At the PBEsol on HSE06 geometries level, the point defect Co_Y in C-type Y2O3 (charge +2, spin 3, on the Y site with 6 O at a mean 2.28 Å, about C1 symmetry, nucleus: Y with 6 O at 2.20 to 2.45 Å, 3.81 Å from the atom with the most spin) (remark: hardly checked against measurements for such a metal; a lower, rearranged state exists; the isotropic part lacks core polarization) shows a ⁸⁹Y isotropic hyperfine coupling constant of 0.77 MHz and an Y-89 axial HFCC b (A∥ = a_iso + 2b) of -0.25 MHz. At the hybrid DFT (HSE06) level, the Ta_Zr–Y_Zr pair in m-ZrO2 (charge +1, spin 1/2, about C1 symmetry, nucleus: Y with 7 O at 2.18 to 2.36 Å, part of the defect, 2.36 Å from the atom with the most spin) (remark: the isotropic part lacks core polarization) shows a ⁸⁹Y isotropic hyperfine coupling constant of 3.38 MHz and an Y-89 axial HFCC b (A∥ = a_iso + 2b) of 0.12 MHz.